Calculated properties

Formula	Case	Theory	Result
[ZnF3(OH)]2- in aqueous media	four-coordinate tetrahedral, total spin 0	ωB97M-V/SMD//B3LYP-D4 with no outer waters	Wiberg bond order from Zn to F 0.15; Wiberg bond order from Zn to hydroxide 0.22
aqueous [ZnF(H2O)5]⁺	octahedral, singlet	ωB97M-V/SMD//B3LYP-D4 with no outer waters	Wiberg bond order from Zn to F 0.17; Wiberg bond order from Zn to water 0.10